Computed values

hexagonal CuLuSi (P6<sub>3</sub>mc) by PBEsol (remark: without LO-TO splitting) => ω<sub>max</sub>(Γ) 332 cm^-1
baddeleyite-type NbNO by PET-OMAD-S (machine-learned potential) => G<sub>VRH</sub> 117.7 GPa, E<sub>VRH</sub> 306.0 GPa, ν<sub>H</sub> 0.300, polycrystalline longitudinal elastic wave velocity v<sub>l</sub> 8.005 km/s, transverse sound velocity v<sub>t</sub> of the polycrystalline aggregate 4.278 km/s, elastic-constant Debye temperature T<sub>D</sub> 648.0 K